DFT results

r²SCAN-D4//ωB97X-D3(BJ) gives the gas-phase dissociative ionization e⁻ + SiH2(NEt2) → SiH(NEt2) + H⁺ + 2 e⁻ (remark: not checked against measurements) a thermodynamic energy threshold E_thr at 0 K of 15.95 eV.
CCSD(T)//ωB97X-D3(BJ) predicts that the dissociative attachment of a free electron to AlCl2(OSiH3) (gas phase, products AlCl(OSiH3)⁻ and Cl) (remark: not checked against measurements) has a thermodynamic energy threshold E_thr at 0 K of 2.86 eV.